Si(111), with one H on each top Si atom, etch step (*Si)3Si• + CH3Cl(g) → (*Si)3SiCl + CH3(g) (the dangling bond taking Cl from CH3Cl), 1.15 nm² cell
functional: rev-vdW-DF2//r²SCAN+rVV10
remark: not checked against measurements
adsorption energy before reaction (negative if bound): -0.23 eV
reaction energy (from the separated reactants to the separated products): -0.44 eV
reaction energy (from the separated reactants to the adsorbed products, before desorption): -0.49 eV
desorption energy of the gaseous product: 0.05 eV